compound & symmetry & case & theory & remark & result \\
\hline
AlN(10-10) with 1 ML NH2 atop surface Al and 1 ML H atop surface N (one per site) & - & band of the wag of NH2 bonded to Al (mixed with the torsion of NH2 bonded to Al; 5 modes per cell) at the reacting site before the step N-H* + MoO2Cl2 → N-MoO2Cl* + HCl, cell covering 0.9 square nanometres & PBEsol & not checked against measurements; less sure, as it couples to atoms that were held; rough, from few k-points & sum of the two in-plane components of the infrared intensity per cell 250 km/mol \\
a-SiO2 terminated by OH at an areal density of 4.1 nm⁻² & - & band of the O-H stretch of hydrogen-bonded OH bonded to Si (the 2nd highest in wavenumber of 3 such; one mode per cell) at the reacting site before the step O-H* + HfCl4 → O-HfCl3* + HCl, cell covering 1.5 square nanometres & PBEsol & one small patch, and a learned potential made the glass & mean bond distance of the stretching bonds 0.994 Å \\
aqueous reaction H2O2 + H14Si9 (SMILES [SiH2]1[SiH]2[SiH2][SiH]3[SiH2][SiH]1[SiH2][SiH]3[SiH2]2) → H2O + H14OSi9 (SMILES O1[SiH]2[SiH2][SiH]3[SiH2][SiH]1[SiH2][SiH]([SiH2]2)[SiH2]3) & - & 1 M undissociated species in pure water, implicit solvent only & DLPNO-CCSD(T)/CBS//B3LYP-D4 plus ωB97M-V/SMD solvation & checked against only a few measurements & reaction Gibbs energy ΔrG at 25 °C -475.1 kJ/mol \\
amorphous InGaZnO4 of low density (5.53 g/cm³) & - & Zn atom (bonded to 4 O at 1.90 to 2.04 Å), defect-free, quenched sample 1 & r²SCAN with semicore states & such values missed their lab check; a learned potential made the glass & nuclear quadrupole coupling constant C_Q of ⁶⁷Zn -20.6 MHz \\
reaction CH3CH2C(O)CCHC* + O* → CH3CHC(O)CCHC* + OH* on the Mo(110) surface & - & - & harmonic transition-state theory on rev-vdW-DF2 & this method missed its lab check on barriers & base-10 logarithm of the per-site forward rate constant in s⁻¹ at 200 °C and unit coverages -0.4; base-10 logarithm of the per-site forward rate constant in s⁻¹ at 300 °C and unit coverages 1.9; base-10 logarithm of the per-site forward rate constant in s⁻¹ at 400 °C and unit coverages 3.5; log₁₀(k_−1/s⁻¹), reverse step, per site with θ = 1 for each reacting adsorbate, T = 300 °C 10.2 \\
wurtzite-structure Al0.67Sc0.33N with 16.7% of its cation sites occupied by La & - & film orientation (0001), biaxial strain +3%, one Al24Sc16La8N48 SQS, switching path: uniform, via layered hexagonal & LDA & not checked against measurements & energy barrier to polarisation reversal, ΔEb 109.1 meV per formula unit; energy offset of the reversed-polarization state from the starting state, without dopant migration 9.5 meV per formula unit; ferroelectric polarization Ps along c, half of the total reversal 2P_s 74.0 μC/cm² \\
CuInP2S6 monolayer (CuInP2S6-type) & - & second-lowest form kept from a search in a 1×2 cell, on the polar form's lattice, space group P1 & r²SCAN+rVV10 & not checked against measurements; only roughly relaxed, and may have returned to the polar or another known form & total energy minus that of the polar form 107.00 meV per 10-atom cell; magnitude of the electrostatic potential step across it 0.250 V; thickness measured from the bottom atomic plane to the top atomic plane 3.62 Å \\
bare Ru(0001) & - & reaction Ru(tmm)(CO)3 → Ru(tmm)(CO)2* + CO* (Ru(tmm)(CO)3 = tricarbonyl(trimethylenemethane)ruthenium) at a full inhibitor layer of 1,3-dimethylimidazol-2-ylidene (bound by IMe → C5H7N2* + ½ H2; 3.8 per nm²), 1.57 nm² cell, gas at 10 Pa & transition-state theory on rev-vdW-DF2//r²SCAN+rVV10 & not checked against measurements; from a constrained structure, not a true saddle; with estimated vibrations & log10 of the surface reaction rate constant relative to the adsorbed state, k in s⁻¹, T = 250 °C -28.1 \\
the reaction AlHF* → AlF* + H* on Al-terminated Al3Ta(110) & - & - & RPBE//rev-vdW-DF2 & the saddle has no imaginary mode on a rigid slab; the top lies below the separated reactants or products & forward activation barrier from the adsorbed reactant 0.47 eV \\
amorphous ternary oxide containing gallium and zinc in a mole ratio of 1 to 5 & - & O atom (bonded to 1 Ga and 2 Zn at 1.79 to 1.97 Å), defect-free, melt-quenched sample 2 & HSE06 on r²SCAN geometries & such values missed their lab check; a learned potential made the glass & ¹⁷O NMR quadrupolar coupling parameter C_Q 4.25 MHz \\
prereaction complex for gas-phase formation of RhF5I and HF from RhF6 and HI by protonolysis & - & on the quartet potential energy surface & ωB97X-D3(BJ) & - & r_Rh–F (bond cleaved in the reaction) 1.97 Å; MBO(Rh–F) for the bond broken during the reaction 0.46; r_H–I (bond cleaved in the reaction) 1.62 Å; MBO(H–I) for the bond broken during the reaction 0.96; d(Rh–I) for the bond formed by the reaction 3.53 Å; Mayer bond order for the rhodium–iodine bond established in the course of the reaction 0.00 \\
bare Co(0001) & - & ordered monolayer of the phosphonic acid C4H11O3P (R-PO(OH)2 → RPO3H* + ½ H2, R = butyl), 4.76 molecules per nm², 1 per cell & rev-vdW-DF2 & not checked against measurements; uncertain by about 0.2 μB & adsorption-induced change in the spin magnetic moment of the ferromagnetic slab 0.0 μB per molecule \\
gas-phase ion-pair formation e⁻ + TiCp2Cl → TiCpCl⁺ + Cp⁻ + e⁻ & - & - & B2GP-PLYP-D3(BJ)//ωB97X-D3(BJ) & not checked against measurements & thermodynamic threshold energy at 0 K 8.70 eV \\
amorphous ternary oxide containing indium and zinc in a mole ratio of 5 to 1 & - & In atom (neighbours O at 2.07, 2.10, 2.11, 2.23 and 2.36 Å; nearest metal In at 3.10 Å; 1.95 Å from the defect) at an O vacancy (charge +2; the missing O was bonded to 2 In and 1 Zn; nearest metals In at 1.9 Å, Zn at 2.0 Å, In at 2.2 Å, In at 3.0 Å and In at 3.2 Å) & HSE06 ΔSCF on r²SCAN geometries & not checked against measurements; a learned potential made the glass; the structure isn't a minimum in HSE06; without the cell's charged background, about 0.2 eV higher per unit of positive charge & ΔBE(In 3d) relative to the In mean in the defect-free film 0.25 eV \\
lanthanum and fluorine co-doped monoclinic ZrO2 (P21/c) with cation-site and anion-site dopant fractions of 3.12% and 1.56% respectively & - & 0 GPa, Zr31LaO63F quasirandom supercell, single configuration & HSE06 & not checked against measurements & one third of the trace of the optical dielectric tensor 4.47 \\
the gas-phase dissociative ionization e⁻ + Co(CO)(NO)(SMe2) → Co(CO)(SMe2)⁺ + NO + 2 e⁻ & - & - & ωB97M-V//ωB97X-D3(BJ) & not checked against measurements; spin-contaminated & thermodynamic threshold energy at 0 K 7.33 eV \\
perovskite SrHfO3 with 4 Sr replaced by Ca in a supercell of 8 formula units & - & one quasi-random atomic arrangement, vanishing stress tensor, symmetry Pm, pseudo-cubic axes a, b, c from shortest to longest & PBEsol & the same calculation in PBEsol on the r2SCAN+rVV10 structure missed its lab check & ε∞,aa 4.41; ε∞ along b 4.44; high-frequency dielectric constant along c 4.48 \\
wurtzite Al0.75Sc0.25N:Zr with 6.25% cation-site substitution and 2.08% of cation sites vacant for charge compensation & - & (0001) film, biaxial strain ε = +3%, one Al32Sc12Zr3N48 quasirandom cell, no domain walls & r2SCAN & not checked against measurements; functionals disagree widely & piezoelectric stress coefficient e33 3.73 C m⁻² \\
zincblende Ge0.5Si0.5 & - & hydrogen at an interstitial site, ordered host, 1×10²⁰ defects per cm³ in charge state +1, excluding free-carrier scattering & PBEsol (partly with r²SCAN force constants) + T-matrix and Boltzmann transport & the same calculation in r2SCAN missed its lab check on dopants that give free carriers; the real, disordered material conducts heat much less well; rough, as an atom is too loosely held to be harmonic & lattice thermal conductivity suppression (1 − κL/κL,0) at 300 K 39 %; Δ(1/κ) at 300 K 5.8 m K/kW \\
silicon (100) surface, initially bare with p(2×2) buckled dimers, with 8.5 × 10¹⁴ Cl atoms/cm² adsorbed & - & removal of one surface atom as SiCl4(g), simulation cell with a 1.18 nm² cross-section parallel to the surface & r²SCAN+rVV10 & not checked against measurements; a rebuilt layer, which a real surface needn't reach; an upper bound & removal energy at the easiest site found, with any ligands taken from the surface 2.15 eV \\
beta-NiAl & - & antimony substitutional on aluminum & RPBE & not checked against measurements & relaxation volume 8.5 Å^3; rate of change of formation energy with (001) in-plane biaxial tensile strain -55 meV/%; dE_f/dε (uniaxial stress ∥ [100], tensile ε > 0) -17 meV/% \\
substitutional As on one Al site 4.7 Å below the Al-terminated θ-CuAl2(001) surface & - & - & rev-vdW-DF2 & this method missed its lab check on pure metals & substitutional impurity formation energy (μ_As set by gaseous AsH3 minus 3/2 H2, μ_Al by bulk solid Al) -0.29 eV \\
bare W(110) & - & reaction HfCp(NMe2)3 → C11H22HfN3* + H* (by C-H scission; HfCp(NMe2)3 = (cyclopentadienyl)tris(dimethylamido)hafnium) at a full inhibitor layer of bis(dimethylamino)dimethylsilane (bound by SiMe2(NMe2)2 → SiC4H12N* + C2H6N*; 1.3 per nm²), 1.48 nm² cell, gas at 10 Pa & transition-state theory on r²SCAN+rVV10 & not checked against measurements; assumes that the H is carried off; the inhibitors move aside, over an unknown barrier; with estimated vibrations & log10 of the net rate per site in s⁻¹ at 150 °C, for this reaction in the absence of competing ones -14.0; log10 of the net rate per site in s⁻¹ at 250 °C, for this reaction in the absence of competing ones -12.7; log10 of the net rate per site in s⁻¹ at 350 °C, for this reaction in the absence of competing ones -11.7 \\
A15 Nb3Ga & - & cell and coordinates from the r²SCAN meta-GGA & HSE06 + Boltzmann transport with a constant mean free path & not checked against measurements; the lattice has imaginary phonons at 295 K in one or more functionals & Δρ⊥/ρ0 (orbital, averaged over three axes, Bλ = 100 T·nm) 3.1 %; Δρ⊥/ρ0 (orbital, averaged over three axes, Bλ = 1000 T·nm) 65 %; orbital LMR at B × MFP = 100 T nm (mean of three axes) 1.1 %; orbital LMR at B × MFP = 1000 T nm (mean of three axes) 10 % \\
CH3NCHO on the (111) surface of copper & - & - & rev-vdW-DF2 & - & closest N(ads)–Cu(surf) contact 1.97 Å; closest O(ads)–Cu(surf) contact 1.97 Å; longest C–H bond in the adsorbed species 1.11 Å; longest C–N bond in the adsorbed species 1.46 Å; C–O bond length in the adsorbate 1.27 Å \\
Au2PbP2 & Cmcm & r²SCAN geometry, a < c < b setting & PBEsol + Boltzmann transport with a constant mean free path & the same calculation in r2SCAN missed its lab check & ordinary low-field Hall coefficient RH for B ∥ a at 295 K (negative for electrons) 2.36 ×10⁻¹⁰ m³/C; ordinary Hall effect (OHE) coefficient in a weak b-axis magnetic field at 295 K (negative for electrons) -0.185 ×10⁻¹⁰ m³/C; low-field ordinary Hall coefficient RH at 295 K for B ∥ c 1.66 ×10⁻¹⁰ m³/C; direction-averaged initial slope dρ_H/dB of the ordinary Hall resistivity at 295 K (negative if electron-like) 1.28 ×10⁻¹⁰ m³/C \\
neutral H atom interacting with a neutral Te atom in vacuum & - & lowest-energy electronic solution found & scalar-relativistic r²SCAN & - & highest occupied one-electron energy level at an internuclear separation of 0.6 Å -6.40 eV; highest occupied one-electron energy level at an internuclear separation of 0.7 Å -6.20 eV; highest occupied one-electron energy level at an internuclear separation of 0.8 Å -6.03 eV; highest occupied one-electron energy level at an internuclear separation of 0.9 Å -5.90 eV; highest occupied one-electron energy level at an internuclear separation of 1 Å -5.81 eV; highest occupied one-electron energy level at an internuclear separation of 1.1 Å -5.75 eV \\
amorphous ternary oxide containing indium and zinc in a mole ratio of 1 to 1 & - & In atom (neighbours O at 2.16, 2.20, 2.22, 2.23 and 2.23 Å; H at 1.90 Å; nearest metal In at 3.19 Å; 1.9 Å from the defect) at an O vacancy holding two H (charge 0; as two H on metals; the missing O was bonded to 4 In; nearest metals In at 2.1 Å, In at 2.1 Å, In at 2.3 Å, In at 2.5 Å and In at 3.5 Å) & r2SCAN & such values missed their lab check, which had only other elements; a learned potential made the glass; includes a lasting rearrangement of the glass & ¹¹⁵In quadrupolar coupling constant C_Q 102 MHz; electric-field-gradient (EFG) asymmetry η 0.44 \\
wurtzite GaN & P6_3mc & boron substitutional on gallium, total magnetization (μB): 1 for q = +1, 0 for q = 0 & DD-r²SCAN & from an extrapolated curve; such barriers missed their lab check, and real ones can be far lower & Marcus barrier for conduction-band electron capture by the +1 charge state 0.54 eV; classical activation energy for hole capture at charge 0, from the CC diagram 0.34 eV; activation barrier for capture of a hole at charge 0, Marcus model 0.18 eV \\
an adlayer of SiH3 on Si-terminated Mo3Si(110) & - & 1.35 nm² cell & rev-vdW-DF2 & - & electron work function at a surface coverage of 4.4 nm⁻² 4.10 eV; layer-averaged Bader charge of the adsorbates at a surface density of 4.4 nm⁻² -0.28 e; electron work function at a surface coverage of 5.9 nm⁻² 4.44 eV; layer-averaged Bader charge of the adsorbates at a surface density of 5.9 nm⁻² -0.20 e \\
[Cr(NH3)5(H2O)]³⁺ in aqueous solution & - & quartet state, octahedral geometry & ωB97M-V/SMD//B3LYP-D4 with no outer waters & - & Cr charge in Knizia's intrinsic atomic orbital scheme 1.50 e; mean IAO partial charge per coordinated ammonia molecule 0.26 e; net IAO charge on the coordinated water molecule 0.19 e; IAO partial charge of the most positively charged hydrogen atom 0.449 e; net spin population (α − β) on Cr 3.09 \\
bilayer α-In2Se3 with oppositely polarized layers (tetrahedral sides outward) in AbBcA BaCcB registry & - & ε_biaxial = +2%, registry given bottom first, anions in caps & HSE06 on r²SCAN+rVV10 geometries & not checked against measurements & valence band maximum with respect to the top-side vacuum level, at 0.42 of the Γ→K distance -5.554 eV; share of the VBM partial charge density in layer 1 from the bottom 50 %; share of the VBM partial charge density in layer 2 from the bottom 50 %; conduction band minimum at Γ relative to the top vacuum level -4.371 eV; layer-projected weight of the conduction band minimum (CBM) on layer 1 from the bottom 50 %; layer-projected weight of the conduction band minimum (CBM) on layer 2 from the bottom 50 % \\